DFT results

Calculations on TiP$_2$ (P6/mmm) with GGA-PBE yield an electronic density of states near the Fermi level (within about 0.2 eV) of 0.780 states/eV per atom and a Fermi velocity averaged over the Fermi surface of 5.154 10⁵ m/s.

With LDA, we obtain for Nb (uniaxial strain ∥ [110]: -1%) an electronic density of states near the Fermi level (within about 0.2 eV) of 1.536 states/eV per atom and a Fermi velocity averaged over the Fermi surface of 5.543 10⁵ m/s.

Calculations on Li$_2$MgIn (Fm$\bar{3}$m) with LDA yield an electronic density of states near the Fermi level (within about 0.2 eV) of 0.294 states/eV per atom, a Fermi velocity averaged over the Fermi surface of 10.00 10⁵ m/s, a Voigt–Reuss–Hill shear modulus of 25.58 GPa, an E$_{VRH}$ of 62.27 GPa, a single-crystal elastic constant C11 of 49.80 GPa and a single-crystal elastic constant C12 of 30.19 GPa.

With r²SCAN, we obtain for Hf3TiN4 (Pm-3m) an electronic density of states near the Fermi level (within about 0.2 eV) of 0.367 states/eV per atom.